Relaxed structures from a DFT study of N on O's site next to N on O's site in HfO2 (P21/c)

They can include metastable forms and reference structures, such as a clean host or a free molecule. Learned potentials proposed many of the starting structures, and made any amorphous part.

A periodic cell (Hf48N2O94, charge -2), relaxed in HSE06:
144
Lattice="-4.2489 10.3633 -5.2169 4.2489 10.3633 5.2169 11.0918 -5.1816 -5.2374" pbc="T T T"
Hf 7.679 5.303 -8.944
O 6.156 6.549 -7.952
N 6.642 3.843 -7.729
O 6.659 9.041 -7.73
O 8.491 0.884 -7.059
O 3.356 6.068 -7.054
O 8.505 6.069 -7.022
O 8.484 11.238 -7.047
Hf 5.123 4.934 -6.784
Hf 5.086 10.15 -6.756
Hf 7.28 2.407 -6.362
Hf 2.197 7.546 -6.32
Hf 7.312 7.543 -6.334
O 9.009 -1.698 -6.034
O 3.894 3.47 -6.015
O 9.039 3.454 -6.034
O -1.17 8.616 -6.05
O 3.912 8.643 -6.032
O 9.023 8.651 -6.03
O 10.815 -3.868 -5.363
O 10.851 1.262 -5.351
O 5.725 1.265 -5.346
O 0.637 6.43 -5.336
O 5.751 6.437 -5.342
O 10.859 6.432 -5.345
O 0.62 11.614 -5.336
O 5.714 11.621 -5.343
O 10.857 11.578 -5.343
O 6.208 3.92 -5.075
O 1.115 9.108 -5.11
O 6.222 9.113 -5.125
O 8.046 1.726 -4.411
O 2.941 6.898 -4.424
O 8.047 6.901 -4.424
O -2.187 12.086 -4.422
O 2.926 12.084 -4.418
O 8.041 12.068 -4.439
Hf 9.757 2.805 -4.152
Hf 4.663 7.985 -4.154
Hf 9.776 -2.376 -4.149
Hf 4.65 2.809 -4.141
Hf -0.464 7.989 -4.143
Hf 9.768 7.982 -4.147
Hf -0.489 13.157 -4.133
Hf 4.649 13.169 -4.142
Hf 9.831 13.218 -4.138
Hf 6.878 0.228 -3.714
Hf 11.985 0.222 -3.712
Hf 1.76 5.395 -3.698
Hf 6.867 5.399 -3.709
Hf 11.996 5.387 -3.699
Hf 1.755 10.573 -3.699
Hf 6.888 10.59 -3.717
Hf 11.989 10.581 -3.721
Hf 6.873 15.765 -3.701
O 8.589 -0.864 -3.423
O 3.473 4.31 -3.407
O 8.583 4.313 -3.425
O -1.599 9.508 -3.425
O 3.482 9.492 -3.429
O 8.585 9.476 -3.42
O 3.467 14.671 -3.426
O 8.525 14.656 -3.429
O 5.307 1.337 -2.73
O 10.418 1.332 -2.739
O 0.199 6.518 -2.726
O 5.302 6.513 -2.731
O 10.409 6.505 -2.74
O 10.414 11.634 -2.746
O 0.203 11.7 -2.722
O 5.308 11.695 -2.735
O 5.281 16.882 -2.733
O 5.79 -1.339 -2.509
O 0.674 3.849 -2.493
O 5.778 3.849 -2.488
O 10.885 3.845 -2.514
O 0.69 9.028 -2.497
O 5.786 9.018 -2.518
O 10.903 9.008 -2.515
O 0.666 14.208 -2.49
O 5.766 14.209 -2.502
O 2.51 0.866 -1.819
O 7.606 0.866 -1.807
O 7.61 6.047 -1.813
O 2.504 6.056 -1.81
O 12.725 6.06 -1.825
O 2.509 11.23 -1.814
O 7.612 11.228 -1.814
O 2.489 16.393 -1.811
Hf 4.222 -0.223 -1.534
Hf -0.901 4.97 -1.525
Hf 4.218 4.963 -1.52
Hf 9.332 4.962 -1.537
Hf -0.907 10.148 -1.528
Hf 4.229 10.146 -1.544
Hf 9.346 10.154 -1.544
Hf -0.889 15.331 -1.516
Hf 4.198 15.338 -1.532
Hf 1.323 2.36 -1.073
Hf 6.431 2.375 -1.088
Hf 11.565 2.377 -1.083
Hf 11.562 7.548 -1.104
Hf 1.323 7.562 -1.087
Hf 6.443 7.558 -1.099
Hf 1.326 12.732 -1.084
Hf 6.446 12.746 -1.096
Hf 1.284 17.979 -1.062
O 3.041 3.464 -0.807
O 8.144 3.46 -0.816
O 13.204 3.501 -0.825
O 3.048 8.645 -0.816
O 8.16 8.636 -0.821
O 3.047 13.813 -0.806
O 4.874 6.439 -0.12
O 9.981 6.444 -0.132
O 4.875 11.617 -0.126
N 0.246 19.473 0.04
O 0.24 3.943 0.113
O 5.344 3.923 0.117
O 10.439 3.929 0.099
O 0.251 9.103 0.117
O 5.362 9.111 0.075
O 10.464 9.118 0.097
O 0.251 14.265 0.118
O 5.351 14.285 0.115
O 2.074 6.898 0.793
O 7.177 6.908 0.796
O 12.288 6.915 0.787
O 2.081 12.068 0.798
O 7.179 12.089 0.792
O 2.096 17.243 0.793
Hf 3.793 7.992 1.072
Hf 8.903 7.99 1.07
Hf 3.793 13.164 1.087
Hf 6.001 5.404 1.536
Hf 6.008 10.577 1.507
O 2.61 4.314 1.804
O 2.607 9.471 1.807
O 7.739 9.505 1.782
O 2.614 14.658 1.808
O 4.423 6.525 2.495
O 4.456 11.696 2.487
O 4.945 9.028 2.64
Hf 3.389 10.122 3.72

A periodic cell (Hf48N2O94, charge +2, net moment 2 μB), relaxed in HSE06:
144
Lattice="-4.2489 10.3633 -5.2169 4.2489 10.3633 5.2169 11.0918 -5.1816 -5.2374" pbc="T T T"
Hf 7.447 5.352 -8.857
O 6.075 6.545 -7.934
O 6.63 3.851 -7.713
O 6.644 9.028 -7.739
O 8.436 6.061 -7.105
O 8.492 11.218 -7.067
O 8.463 0.853 -7.032
O 3.338 6.042 -7.031
Hf 5.085 10.153 -6.76
Hf 5.018 4.962 -6.707
Hf 7.3 2.369 -6.311
Hf 2.199 7.584 -6.334
Hf 7.291 7.574 -6.292
O 9.045 -1.729 -6.066
O 9.032 3.487 -6.145
O -1.175 8.606 -6.082
O 3.88 3.464 -6.011
O 3.918 8.64 -6.042
O 9.013 8.642 -6.017
O 10.844 1.255 -5.368
O 5.732 11.615 -5.356
O 10.987 -3.879 -5.293
O 5.732 1.254 -5.341
O 5.729 6.43 -5.327
O 10.843 6.441 -5.337
O 0.605 6.476 -5.335
O 0.688 11.635 -5.343
O 10.864 11.608 -5.346
O 6.201 3.914 -5.11
O 1.132 9.119 -5.131
O 6.214 9.098 -5.118
O 8.053 1.739 -4.452
O 8.031 12.062 -4.455
O 2.933 6.89 -4.435
O 8.049 6.886 -4.437
N -1.671 11.188 -4.357
O 2.951 12.088 -4.412
Hf 9.737 -2.327 -4.162
Hf 9.774 2.808 -4.17
Hf -0.405 7.952 -4.211
Hf 9.716 13.125 -4.166
Hf 4.642 2.788 -4.134
Hf 4.652 7.972 -4.138
Hf 9.758 7.998 -4.138
Hf -0.331 13.184 -4.105
Hf 4.667 13.175 -4.145
N -1.43 10.078 -3.821
Hf 6.863 0.224 -3.723
Hf 11.997 0.194 -3.721
Hf 1.776 5.397 -3.711
Hf 6.866 5.385 -3.698
Hf 11.99 5.394 -3.701
Hf 1.788 10.582 -3.699
Hf 6.856 10.566 -3.705
Hf 11.98 10.593 -3.716
Hf 6.872 15.76 -3.724
O 8.59 -0.844 -3.448
O 3.447 4.263 -3.369
O 8.595 4.308 -3.448
O 3.462 9.469 -3.415
O 8.581 9.49 -3.42
O 3.488 14.691 -3.423
O 8.611 14.685 -3.43
O 10.43 1.335 -2.764
O 5.307 1.331 -2.735
O 0.209 6.508 -2.747
O 5.279 6.49 -2.716
O 10.432 6.523 -2.733
O 0.254 11.745 -2.672
O 5.297 11.686 -2.734
O 10.413 11.71 -2.734
O 5.306 16.887 -2.736
O 5.789 -1.318 -2.522
O 0.663 3.832 -2.533
O 5.773 3.841 -2.49
O 10.9 3.847 -2.531
O 0.543 9.028 -2.529
O 5.781 9.012 -2.512
O 10.907 9.045 -2.526
O 0.695 14.232 -2.506
O 5.795 14.207 -2.523
O 2.497 0.908 -1.843
O 7.627 0.877 -1.839
O 2.483 6.018 -1.798
O 7.615 6.049 -1.821
O 12.744 6.051 -1.816
O 2.499 11.205 -1.792
O 7.615 11.244 -1.831
O 2.486 16.404 -1.771
Hf 4.216 -0.194 -1.545
Hf 4.202 4.946 -1.512
Hf -0.908 4.989 -1.546
Hf 9.338 4.969 -1.545
Hf 4.216 10.134 -1.526
Hf 9.324 10.147 -1.54
Hf -0.881 10.23 -1.481
Hf -0.894 15.312 -1.522
Hf 4.233 15.337 -1.55
Hf 1.282 2.418 -1.207
Hf 6.475 2.371 -1.109
Hf 11.543 2.365 -1.13
Hf 6.438 7.548 -1.096
Hf 1.311 7.553 -1.099
Hf 11.548 7.563 -1.11
Hf 6.424 12.727 -1.103
Hf 1.351 12.751 -1.074
Hf 1.323 17.934 -1.089
O 13.266 3.439 -0.844
O 8.171 3.468 -0.813
O 3.024 8.628 -0.814
O 8.154 8.643 -0.817
O 3.067 13.81 -0.835
O 3.001 3.374 -0.704
O 4.871 6.425 -0.115
O 9.991 6.439 -0.129
O 4.863 11.619 -0.121
O 0.269 3.91 0.09
O 5.357 3.93 0.12
O 10.485 3.923 0.083
O 0.242 9.117 0.101
O 5.338 9.098 0.102
O 10.477 9.106 0.086
O 0.241 14.286 0.106
O 5.352 14.314 0.088
O 0.187 19.474 0.122
O 2.072 6.869 0.782
O 7.178 6.922 0.805
O 12.31 6.904 0.774
O 2.061 12.097 0.81
O 7.171 12.076 0.78
O 2.025 17.418 0.887
Hf 3.778 13.175 1.05
Hf 3.781 7.97 1.072
Hf 8.903 7.998 1.069
Hf 6.026 5.422 1.53
Hf 6.006 10.57 1.502
O 2.57 4.162 1.83
O 2.614 9.483 1.812
O 7.732 9.513 1.786
O 2.632 14.728 1.757
O 4.432 6.511 2.493
O 4.417 11.697 2.484
O 4.922 9.028 2.726
Hf 3.346 10.131 3.678

A periodic cell (Hf48N2O94, charge +3, net moment 1 μB), relaxed in HSE06:
144
Lattice="-4.2489 10.3633 -5.2169 4.2489 10.3633 5.2169 11.0918 -5.1816 -5.2374" pbc="T T T"
Hf 7.537 5.136 -8.97
O 6.268 6.454 -7.874
O 6.646 3.826 -7.727
O 6.623 9.036 -7.736
N 8.875 6.68 -7.52
O 8.476 11.222 -7.06
O 8.479 0.89 -7.048
O 3.37 6.066 -7.037
Hf 5.05 10.17 -6.77
Hf 5.032 4.96 -6.721
Hf 7.301 2.363 -6.297
Hf 2.185 7.579 -6.322
Hf 7.157 7.664 -6.229
O 9.067 -1.736 -6.027
O 3.887 3.46 -6.008
O 8.982 3.604 -6.047
O -1.242 8.682 -5.984
O 3.909 8.651 -6.02
O 8.965 8.653 -6.034
O 10.851 1.252 -5.357
O 10.867 6.414 -5.377
O 10.845 11.594 -5.353
O 5.742 1.25 -5.343
O 5.69 6.444 -5.304
O 0.603 6.476 -5.336
O 5.717 11.604 -5.349
O 0.617 11.664 -5.331
O 6.204 3.923 -5.124
O 1.091 9.131 -5.114
O 6.202 9.09 -5.105
O 8.112 6.75 -4.614
O 8.07 1.715 -4.461
O 8.014 12.035 -4.462
O 2.913 6.903 -4.417
O 2.94 12.096 -4.44
Hf 9.765 2.82 -4.154
Hf -0.477 7.987 -4.155
Hf 9.759 7.969 -4.167
Hf 9.676 13.081 -4.171
Hf 9.78 -2.37 -4.143
Hf 4.637 2.792 -4.133
Hf 4.61 7.967 -4.106
Hf 4.666 13.179 -4.144
Hf -0.237 13.255 -4.11
Hf 6.865 0.212 -3.725
Hf 12 0.214 -3.72
Hf 1.752 5.403 -3.717
Hf 6.868 5.375 -3.704
Hf 11.997 5.401 -3.713
Hf 1.81 10.588 -3.72
Hf 6.845 10.565 -3.678
Hf 11.969 10.567 -3.72
Hf 6.883 15.757 -3.721
O 8.586 -0.886 -3.441
O 3.443 4.27 -3.375
O 8.566 4.272 -3.398
O 8.549 9.419 -3.414
O 3.482 9.49 -3.407
O -1.703 9.615 -3.384
N -2.201 12.257 -3.386
O 3.496 14.681 -3.414
O 8.617 14.664 -3.419
O 10.418 1.34 -2.756
O 10.434 6.517 -2.754
O 5.304 1.33 -2.732
O 0.194 6.517 -2.734
O 5.287 6.488 -2.71
O 0.296 11.713 -2.739
O 5.299 11.692 -2.723
O 10.406 11.688 -2.739
O 5.327 16.885 -2.737
O 5.79 -1.319 -2.509
O 5.777 3.845 -2.509
O 0.656 3.859 -2.534
O 10.898 3.855 -2.537
O 0.658 9.016 -2.51
O 5.781 9.014 -2.5
O 10.903 9.029 -2.521
O 0.727 14.237 -2.501
O 5.81 14.208 -2.515
O 7.62 0.888 -1.852
O 7.653 6.112 -1.877
O 2.49 6.006 -1.8
O 12.754 6.065 -1.839
O 2.517 11.212 -1.795
O 7.628 11.248 -1.839
O 2.538 16.444 -1.814
O 2.472 0.892 -1.72
Hf 4.211 -0.194 -1.521
Hf -0.917 4.993 -1.535
Hf 4.213 4.958 -1.527
Hf 9.339 4.976 -1.545
Hf -0.737 10.107 -1.505
Hf 4.226 10.143 -1.508
Hf 9.33 10.133 -1.543
Hf -0.907 15.326 -1.528
Hf 4.252 15.339 -1.542
Hf 1.28 2.462 -1.206
Hf 6.469 2.384 -1.124
Hf 11.519 2.366 -1.133
Hf 1.354 7.52 -1.086
Hf 6.447 7.562 -1.093
Hf 11.567 7.562 -1.106
Hf 1.369 12.741 -1.087
Hf 6.43 12.728 -1.091
Hf 1.33 17.897 -1.1
O 13.237 3.445 -0.84
O 8.162 3.484 -0.81
O 3.054 8.618 -0.813
O 8.148 8.674 -0.782
O 3.057 13.838 -0.817
O 3.024 3.385 -0.69
O -0.03 1.237 -0.065
O 4.883 6.443 -0.113
O 10.02 6.446 -0.127
O 4.87 11.623 -0.11
O 0.285 3.895 0.109
O 10.479 3.919 0.087
O 5.417 3.971 0.087
O 0.267 9.089 0.093
O 5.357 9.112 0.122
O 10.488 9.099 0.091
O 0.212 14.261 0.1
O 5.357 14.308 0.093
O 0.157 19.398 0.08
O 2.081 6.881 0.794
O 7.215 6.908 0.778
O 12.37 6.858 0.769
O 2.069 12.09 0.795
O 7.175 12.067 0.809
O 2.042 17.298 0.818
Hf 3.801 7.972 1.077
Hf 8.915 8.007 1.079
Hf 3.776 13.178 1.054
Hf 6.06 5.445 1.524
Hf 6.003 10.568 1.534
O 2.65 4.289 1.802
O 2.617 9.486 1.803
O 7.713 9.492 1.839
O 2.603 14.686 1.798
O 4.454 6.511 2.498
O 4.428 11.713 2.487
O 4.918 9.027 2.727
Hf 3.334 10.124 3.658

A periodic cell (Hf48N2O94, charge +1, net moment 1 μB), relaxed in HSE06:
144
Lattice="-4.2489 10.3633 -5.2169 4.2489 10.3633 5.2169 11.0918 -5.1816 -5.2374" pbc="T T T"
Hf 7.603 5.274 -8.945
O 6.135 6.498 -7.942
O 6.632 3.85 -7.701
O 6.649 9.046 -7.745
N 8.758 6.443 -7.496
O 8.491 0.905 -7.055
O 8.484 11.268 -7.066
O 3.358 6.06 -7.04
Hf 5.076 10.156 -6.759
Hf 5.05 4.97 -6.732
Hf 7.296 2.377 -6.303
Hf 2.189 7.57 -6.318
Hf 7.292 7.597 -6.338
O 9.045 -1.718 -6.032
O 3.887 3.474 -5.997
O 8.962 3.582 -6.02
O -1.209 8.645 -6.024
O 3.909 8.651 -6.026
O 8.972 8.746 -5.985
O 10.848 1.261 -5.36
O 10.874 6.43 -5.367
O 10.983 -3.932 -5.347
O 5.738 1.257 -5.334
O 0.634 6.447 -5.345
O 5.747 6.447 -5.342
O 0.612 11.641 -5.313
O 5.73 11.615 -5.349
O 10.847 11.607 -5.347
O 6.199 3.924 -5.103
O 1.106 9.114 -5.113
O 6.229 9.093 -5.128
O 8.132 6.766 -4.601
O 8.066 1.71 -4.455
O 8.045 12.044 -4.458
O 2.948 6.887 -4.427
O 2.949 12.081 -4.435
Hf 9.764 2.828 -4.157
Hf 9.771 7.983 -4.174
Hf 9.721 13.131 -4.157
Hf 9.772 -2.368 -4.143
Hf 4.644 2.799 -4.125
Hf -0.469 7.982 -4.15
Hf 4.658 7.975 -4.141
Hf 4.662 13.173 -4.141
Hf -0.367 13.215 -4.042
Hf 6.872 0.219 -3.707
Hf 12 0.233 -3.72
Hf 1.767 5.408 -3.709
Hf 6.874 5.39 -3.714
Hf 11.985 5.398 -3.726
Hf 1.801 10.575 -3.707
Hf 6.871 10.562 -3.703
Hf 11.98 10.574 -3.719
Hf 6.876 15.763 -3.716
N -2.167 12.081 -3.527
O 8.586 -0.882 -3.427
O 3.442 4.264 -3.358
O 8.563 4.275 -3.39
O -1.679 9.447 -3.425
O 8.559 9.424 -3.387
O 3.496 9.478 -3.416
O 3.483 14.67 -3.413
O 8.586 14.655 -3.412
O 5.302 1.332 -2.718
O 10.416 1.347 -2.75
O 0.203 6.517 -2.733
O 5.297 6.489 -2.726
O 10.431 6.518 -2.75
O 0.31 11.704 -2.719
O 5.318 11.688 -2.734
O 10.415 11.696 -2.736
O 5.314 16.884 -2.741
O 5.787 -1.324 -2.504
O 5.775 3.847 -2.495
O 0.663 3.853 -2.517
O 10.896 3.861 -2.525
O 0.665 9.041 -2.504
O 5.799 9.012 -2.51
O 10.905 9.034 -2.513
O 0.693 14.225 -2.484
O 5.796 14.206 -2.508
O 7.653 6.114 -1.875
O 7.622 0.887 -1.832
O 2.492 6.025 -1.792
O 12.752 6.07 -1.841
O 2.551 11.231 -1.807
O 7.634 11.251 -1.833
O 2.524 16.426 -1.823
O 2.468 0.88 -1.718
Hf -0.862 10.152 -1.574
Hf 4.214 -0.2 -1.51
Hf 4.203 4.942 -1.503
Hf -0.912 4.991 -1.53
Hf 9.334 4.973 -1.541
Hf 4.24 10.143 -1.526
Hf 9.333 10.137 -1.534
Hf 4.238 15.335 -1.537
Hf -0.904 15.351 -1.516
Hf 1.27 2.444 -1.176
Hf 6.446 2.382 -1.092
Hf 11.531 2.377 -1.119
Hf 1.335 7.56 -1.089
Hf 6.444 7.556 -1.097
Hf 11.562 7.558 -1.109
Hf 1.358 12.725 -1.084
Hf 6.44 12.731 -1.091
Hf 1.332 17.91 -1.095
O 8.15 3.488 -0.8
O 13.237 3.475 -0.819
O 3.055 8.636 -0.815
O 8.144 8.672 -0.779
O 3.054 13.836 -0.809
O 3.004 3.386 -0.688
O 4.877 6.444 -0.121
O 10.002 6.448 -0.131
O 4.883 11.62 -0.118
O 0.27 3.91 0.108
O 10.469 3.926 0.096
O 5.378 3.952 0.102
O 0.241 9.1 0.099
O 5.362 9.112 0.114
O 10.478 9.106 0.101
O 0.241 14.271 0.114
O 5.361 14.297 0.106
O 0.19 19.407 0.085
O 2.068 6.917 0.791
O 7.204 6.896 0.778
O 12.334 6.876 0.766
O 2.085 12.074 0.792
O 7.182 12.07 0.812
O 2.075 17.24 0.778
Hf 3.795 7.986 1.075
Hf 8.906 8.005 1.081
Hf 3.782 13.177 1.058
Hf 6.034 5.42 1.518
Hf 6.005 10.572 1.532
O 2.655 4.372 1.801
O 2.613 9.488 1.805
O 7.718 9.501 1.83
O 2.608 14.675 1.81
O 4.46 6.531 2.494
O 4.438 11.714 2.479
O 4.921 9.039 2.718
Hf 3.344 10.129 3.675

A periodic cell (Hf48N2O94), relaxed in HSE06:
144
Lattice="-4.2489 10.3633 -5.2169 4.2489 10.3633 5.2169 11.0918 -5.1816 -5.2374" pbc="T T T"
Hf 7.676 5.318 -8.904
O 6.073 6.484 -7.968
O 6.617 9.094 -7.77
O 6.646 3.852 -7.716
N 8.681 6.195 -7.251
O 8.471 11.263 -7.055
O 8.477 0.88 -7.046
O 3.346 6.045 -7.04
Hf 5.072 10.158 -6.755
Hf 5.072 4.987 -6.739
Hf 7.382 7.586 -6.479
Hf 7.293 2.374 -6.308
Hf 2.191 7.564 -6.324
O 9 3.503 -6.052
O -1.183 8.608 -6.059
O 9.054 -1.73 -6.043
O 3.892 3.479 -5.995
O 3.904 8.643 -6.041
O 9.024 8.727 -6.029
O 10.848 1.255 -5.362
O 0.637 6.436 -5.353
O 5.758 6.453 -5.368
O 5.727 11.637 -5.357
O 5.732 1.254 -5.332
O 10.883 6.415 -5.347
O 0.581 11.619 -5.291
O 10.848 11.616 -5.347
O 6.211 3.926 -5.107
O 1.118 9.106 -5.128
O 6.217 9.129 -5.14
O 8.091 6.853 -4.537
O 8.046 12.063 -4.455
O 8.052 1.716 -4.444
O 2.955 6.882 -4.429
O 2.941 12.076 -4.431
Hf 9.761 2.82 -4.158
Hf -0.45 7.969 -4.163
Hf 4.689 7.975 -4.171
Hf 9.76 7.98 -4.177
Hf 9.74 13.155 -4.157
Hf 9.792 -2.37 -4.145
Hf 4.65 2.802 -4.127
Hf 4.656 13.169 -4.15
Hf -0.522 13.151 -3.974
Hf 6.868 0.214 -3.701
Hf 11.992 0.238 -3.725
Hf 1.776 5.403 -3.714
Hf 6.881 5.422 -3.738
Hf 11.988 5.396 -3.716
Hf 1.79 10.566 -3.709
Hf 6.873 10.565 -3.724
Hf 11.976 10.572 -3.722
Hf 6.88 15.763 -3.717
O -1.597 9.489 -3.497
O 8.573 -0.885 -3.436
O 8.579 4.301 -3.421
O 3.507 9.481 -3.435
O 8.582 9.463 -3.412
O 8.576 14.649 -3.414
O 3.471 14.667 -3.424
O 3.431 4.243 -3.341
N -2.369 12.26 -3.198
O 5.285 1.33 -2.71
O 10.409 1.364 -2.749
O 0.204 6.501 -2.739
O 5.291 6.485 -2.732
O 10.434 6.522 -2.742
O 0.28 11.668 -2.697
O 5.318 11.686 -2.746
O 10.414 11.703 -2.735
O 5.304 16.878 -2.747
O 5.779 -1.333 -2.513
O 5.767 3.842 -2.49
O 0.654 3.851 -2.54
O 10.897 3.868 -2.52
O 0.71 9 -2.523
O 5.809 9.007 -2.52
O 10.905 9.035 -2.512
O 0.652 14.189 -2.486
O 5.786 14.201 -2.517
O 7.638 6.094 -1.863
O 7.6 0.881 -1.823
O 2.484 5.996 -1.777
O 12.759 6.068 -1.833
O 2.542 11.22 -1.81
O 7.627 11.243 -1.828
O 2.497 16.393 -1.813
O 2.456 0.861 -1.726
Hf -0.831 10.106 -1.561
Hf 4.212 -0.205 -1.513
Hf 4.201 4.912 -1.481
Hf -0.912 4.988 -1.537
Hf 9.326 4.971 -1.545
Hf 4.242 10.139 -1.547
Hf 9.33 10.137 -1.538
Hf 4.228 15.33 -1.548
Hf -0.895 15.373 -1.525
Hf 1.256 2.442 -1.206
Hf 6.414 2.382 -1.071
Hf 11.535 2.385 -1.116
Hf 1.346 7.548 -1.091
Hf 6.434 7.545 -1.104
Hf 11.563 7.558 -1.107
Hf 1.341 12.716 -1.082
Hf 6.448 12.735 -1.098
Hf 1.336 17.916 -1.094
O 8.137 3.482 -0.81
O 13.248 3.481 -0.823
O 3.067 8.625 -0.826
O 8.144 8.654 -0.799
O 3.053 13.819 -0.825
O 2.98 3.339 -0.668
O -0.072 1.263 -0.111
O 4.867 6.431 -0.125
O 9.995 6.446 -0.134
O 4.887 11.618 -0.133
O 0.276 3.919 0.087
O 5.336 3.923 0.117
O 10.461 3.931 0.091
O 0.258 9.085 0.113
O 5.363 9.108 0.104
O 10.47 9.103 0.097
O 0.255 14.278 0.115
O 5.36 14.296 0.095
O 0.209 19.428 0.085
O 7.183 6.887 0.783
O 12.329 6.882 0.765
O 2.053 6.951 0.803
O 2.087 12.073 0.793
O 7.179 12.076 0.811
O 2.071 17.254 0.79
Hf 3.779 13.176 1.042
Hf 3.793 7.99 1.073
Hf 8.894 7.994 1.072
Hf 6.004 5.389 1.509
Hf 6.007 10.569 1.517
O 2.692 4.477 1.752
O 2.626 9.497 1.807
O 7.721 9.506 1.808
O 2.607 14.678 1.795
O 4.464 6.541 2.493
O 4.433 11.709 2.46
O 4.928 9.04 2.713
Hf 3.363 10.134 3.684

A periodic cell (Hf48N2O94, charge -1, net moment 1 μB), relaxed in HSE06:
144
Lattice="-4.2489 10.3633 -5.2169 4.2489 10.3633 5.2169 11.0918 -5.1816 -5.2374" pbc="T T T"
Hf 7.739 5.383 -8.896
N 8.689 7.089 -8.152
O 6.053 6.499 -7.957
O 6.608 9.102 -7.764
O 6.66 3.848 -7.744
N 8.583 6.087 -7.074
O 8.476 11.265 -7.061
O 8.482 0.871 -7.04
O 3.346 6.037 -7.029
Hf 5.101 4.996 -6.753
Hf 5.064 10.163 -6.756
Hf 7.37 7.608 -6.431
Hf 7.306 2.379 -6.321
Hf 2.193 7.559 -6.317
O 9.033 3.465 -6.062
O -1.18 8.607 -6.059
O 9.04 -1.723 -6.039
O 3.909 3.475 -6.015
O 3.905 8.642 -6.041
O 9.014 8.754 -5.975
O 10.851 1.257 -5.358
O 5.734 11.641 -5.355
O 10.853 11.617 -5.35
O 10.956 -3.901 -5.333
O 5.739 1.261 -5.337
O 0.632 6.434 -5.346
O 10.882 6.431 -5.339
O 5.743 6.45 -5.347
O 0.582 11.607 -5.304
O 6.229 3.931 -5.122
O 1.12 9.103 -5.125
O 6.207 9.139 -5.131
O 8.049 1.726 -4.437
O 2.943 6.898 -4.421
O 8.059 6.916 -4.445
O 2.944 12.073 -4.433
O 8.055 12.073 -4.447
Hf 9.763 2.819 -4.156
Hf -0.446 7.978 -4.153
Hf 4.683 7.979 -4.161
Hf 9.761 7.995 -4.151
Hf 4.654 13.17 -4.152
Hf 9.765 13.174 -4.159
Hf 9.794 -2.373 -4.14
Hf 4.658 2.813 -4.14
Hf -0.678 13.062 -4.028
Hf 6.867 0.22 -3.699
Hf 11.981 0.235 -3.725
Hf 1.772 5.398 -3.706
Hf 6.881 5.431 -3.732
Hf 11.996 5.405 -3.706
Hf 1.78 10.574 -3.709
Hf 6.879 10.575 -3.719
Hf 11.984 10.578 -3.716
Hf 6.882 15.762 -3.709
O -1.561 9.529 -3.487
O 8.568 -0.875 -3.435
O 3.458 4.278 -3.38
O 8.593 4.32 -3.436
O 3.504 9.489 -3.431
O 8.59 9.489 -3.396
O 3.467 14.663 -3.421
O 8.579 14.655 -3.42
O 5.284 1.337 -2.717
O 10.405 1.366 -2.745
O 0.199 6.505 -2.733
O 5.3 6.503 -2.726
O 10.435 6.523 -2.73
O 0.266 11.656 -2.703
O 5.32 11.693 -2.745
O 10.42 11.703 -2.736
O 5.301 16.876 -2.739
O 5.778 -1.336 -2.51
O 5.78 3.846 -2.504
O 0.665 3.855 -2.528
O 10.902 3.866 -2.515
O 0.727 8.992 -2.52
O 5.808 9.016 -2.514
O 10.904 9.037 -2.503
O 0.637 14.192 -2.472
O 5.783 14.206 -2.516
O 2.48 0.853 -1.802
O 7.592 0.881 -1.818
O 2.495 6.014 -1.788
O 7.625 6.066 -1.834
O 12.755 6.067 -1.822
O 2.538 11.232 -1.811
O 7.622 11.242 -1.817
O 2.488 16.387 -1.804
Hf 4.217 -0.213 -1.521
Hf 4.215 4.919 -1.487
Hf -0.894 4.97 -1.53
Hf 9.328 4.969 -1.541
Hf -0.814 10.112 -1.531
Hf 4.237 10.143 -1.547
Hf 9.331 10.144 -1.529
Hf 4.219 15.331 -1.544
Hf -0.89 15.354 -1.528
Hf 1.307 2.388 -1.171
Hf 6.399 2.391 -1.064
Hf 11.548 2.385 -1.112
Hf 1.349 7.543 -1.092
Hf 6.433 7.541 -1.096
Hf 11.561 7.56 -1.096
Hf 1.332 12.733 -1.091
Hf 6.454 12.746 -1.1
Hf 1.333 17.921 -1.095
O 3.02 3.39 -0.753
O 8.144 3.471 -0.816
O 13.257 3.484 -0.821
O 3.064 8.634 -0.82
O 8.148 8.641 -0.806
O 3.056 13.818 -0.817
O 4.861 6.429 -0.119
O 9.989 6.441 -0.129
O 4.89 11.62 -0.133
O 0.268 3.925 0.096
O 5.344 3.914 0.112
O 10.462 3.933 0.095
O 0.263 9.097 0.118
O 5.361 9.103 0.099
O 10.462 9.106 0.102
O 0.263 14.283 0.127
O 5.363 14.294 0.096
O 0.226 19.449 0.074
O 2.057 6.943 0.803
O 7.172 6.879 0.794
O 12.31 6.896 0.779
O 2.089 12.078 0.799
O 7.186 12.086 0.799
O 2.067 17.274 0.804
Hf 3.791 7.99 1.077
Hf 8.887 7.982 1.073
Hf 3.787 13.174 1.059
Hf 5.976 5.358 1.512
Hf 6.012 10.573 1.501
O 2.657 4.434 1.746
O 2.624 9.496 1.813
O 7.726 9.499 1.79
O 2.612 14.677 1.798
O 4.452 6.535 2.492
O 4.431 11.693 2.465
O 4.933 9.035 2.705
Hf 3.375 10.145 3.694
